DFT results

Formula	Symmetry	System	Functional	Remark	Result	observed
trigonal Al<sub>2</sub>GaB<sub>3</sub>N<sub>3</sub>P<sub>3</sub>	P31m	(10-10) face, t<sub>film</sub> = 9.6 Å	PBE	-	ionization energy 5.09 eV	-
trigonal Zn<sub>2</sub>SeS	P3m1	(11-20) face, t<sub>film</sub> = 7.8 Å	PBE	-	E<sub>vac</sub> − E<sub>CBM</sub> 3.12 eV	-
trigonal MgZnSSe	P3m1	(11-20) face, t<sub>film</sub> = 12.1 Å	revPBE+D3(BJ)	doubtful: it includes the strain energy of another functional's geometry	surface formation energy 0.59 J/m²	-
orthorhombic TaTiNb<sub>2</sub>O<sub>8</sub>	Pmmm	-	HSE06	-	calculated electronic band gap 0.00 eV	-
orthorhombic InAlN<sub>2</sub>	Pmc2<sub>1</sub>	(0 1 0) face, t<sub>film</sub> = 5.8 Å	PBEsol	-	ionization energy 5.31 eV	-
trigonal Ga<sub>2</sub>CO	P3m1	(11-20) face, t<sub>film</sub> = 9.9 Å	PBE+D3	doubtful	electronic density of states near the Fermi level (within about 0.2 eV) 0.076 states/eV per atom	-
orthorhombic MgAlB<sub>4</sub>	Immm	(1 0 0) face, t<sub>film</sub> = 9.1 Å	r2SCAN+D3(BJ)	-	E<sub>vac</sub> − E<sub>F</sub> 4.68 eV	-
monoclinic GeSiN<sub>2</sub>O	P2<sub>1</sub>	(0 0 1) face, t<sub>film</sub> = 4.8 Å	PBEsol	-	E<sub>vac</sub> − E<sub>CBM</sub> 4.07 eV	-
orthorhombic CrMnAs<sub>2</sub>	Pmc2<sub>1</sub>	(0 1 0) face, t<sub>film</sub> = 18.2 Å	LDA	-	E<sub>vac</sub> − E<sub>F</sub> 3.34 eV	-
HfTiNbN3	I4mm	(110) surface, 8.7 Å film	PBEsol	-	surface formation energy 1.50 J/m²	-
orthorhombic InGa<sub>2</sub>Sb<sub>3</sub>	Imm2	(1 0 0) face, t<sub>film</sub> = 6.6 Å	PBEsol	-	ionization energy 4.60 eV	-
orthorhombic TiCoCu<sub>2</sub>	Pmmm	(1 1 0) face, t<sub>film</sub> = 8.7 Å	PBE	doubtful	E<sub>vac</sub> − E<sub>F</sub> 4.38 eV	-
rhombohedral Si<sub>6</sub>C<sub>5</sub>Ge	R3	neutral Si vacancy (V<sub>Si</sub>) (site 1 of 4), 24 atoms per supercell	rSCAN	doubtful: the moment doesn't fit the electron count, so bands are partly filled on this k-mesh	net magnetic moment of the simulation cell (spin only) 1.723 μB; largest single-site spin moment (m<sub>max</sub>) 0.163 μB	-
SnO2	P3121	(10-10) surface, 7.6 Å film	PBEsol	-	E<sub>vac</sub> − E<sub>CBM</sub> 5.59 eV	SnO2 (P42/mnm): electron affinity = 4.3 eV
cubic Cd<sub>4</sub>TeSe<sub>3</sub>	P-43m	-	MACE-MPA-0 (machine-learned potential)	-	formation energy -0.59 eV atom⁻¹	-
Zn2AsBr	R3m	-	LDA	-	cell volume per atom 23.5 Å3/atom	-
Fe3Co	Cmmm	-	PBE	-	cell volume per atom 11.5 Å3/atom	-
ScGaO3	Cm	-	PBEsol	-	formation energy -2.72 eV atom⁻¹	-
rhombohedral MgZnO<sub>2</sub>	R-3m	(11-20) face, t<sub>film</sub> = 7.4 Å	rigid-ion Morse (force field)	-	surface formation energy 1.98 J/m²	-
WIrO4	P21/c	(001) surface, 5.2 Å film	r2SCAN	-	E<sub>vac</sub> − E<sub>F</sub> 5.96 eV	-
trigonal InAlSbAs	P3m1	(11-20) face, t<sub>film</sub> = 10.9 Å	r2SCAN+D3(BJ)-ATM	-	surface formation energy 0.63 J/m²	-
α-GaN	-	(10-10) face, t<sub>film</sub> = 5.6 Å	PBE	-	surface formation energy 1.40 J/m²	-
trigonal InGa<sub>2</sub>P<sub>3</sub>	P3m1	(11-20) face, t<sub>film</sub> = 3.9 Å	PBEsol	-	surface formation energy 0.61 J/m²	-
orthorhombic Pb<sub>3</sub>HgSeTe<sub>3</sub>	Amm2	(0 1 0) face, t<sub>film</sub> = 12.1 Å	PBE	-	ionization energy 4.66 eV	-